HSE06 with spin–orbit coupling run on Ba2MgP2 (Cmc21), electrons finished: max. power factor/τ (T = 300 K) = 5.2 ×10¹⁰ W/(m K² s), max. power factor/τ (T = 600 K) = 17 ×10¹⁰ W/(m K² s), max. power factor/τ (T = 900 K) = 31 ×10¹⁰ W/(m K² s)
r2SCAN with spin–orbit coupling run on rock-salt InN, electron transport (remark: The undoped crystal's own electrons and holes change the coefficient by 10 μV/K or more up to 10¹⁸ per cm³ at 600 K and up to 10¹⁹ at 900 K, and the second set's often at heavier doping and lower temperature too. Those values hang on the gap, and on giving electrons and holes the same relaxation time. r2SCAN usually makes a gap too narrow. HSE06 gives these bands a gap of 0.96 eV) finished: max. power factor/τ (T = 300 K) = 1.2 ×10¹⁰ W/(m K² s), max. power factor/τ (T = 600 K) = 3.2 ×10¹⁰ W/(m K² s), max. power factor/τ (T = 900 K) = 6.9 ×10¹⁰ W/(m K² s)